With HSE06@PBE, we obtain for WN2 (space group Fd-3m) (+1.5% uniaxial strain along [001]) a calculated direct band gap of 1.537 eV.